DFT results

[r2SCAN] A-type La2O3, La vacancy next to La-site Y, net charge -3 e (remark: such values missed their lab check): initial-state chemical shift of the oxygen 1s binding energy for one atom 1.4 Å from the centre of the defect, referenced to the perfect lattice = -0.69 eV, initial-state chemical shift of the oxygen 1s binding energy for one atom 2.1 Å from the centre of the defect, referenced to the perfect lattice = -0.63 eV, initial-state O 1s core-level shift (CLS) in binding energy vs. pristine bulk, mean over 2 atoms 3.1 Å from the defect centre = -0.29 eV, initial-state chemical shift of the oxygen 1s binding energy for one atom 3.2 Å from the centre of the defect, referenced to the perfect lattice = -0.65 eV, initial-state chemical shift of the oxygen 1s binding energy for one atom 3.3 Å from the centre of the defect, referenced to the perfect lattice = -0.65 eV, initial-state ΔEB(O 1s), defective minus perfect crystal, for a single atom 3.8 Å from the defect centre (lower signed value of 2 site types there) = -0.59 eV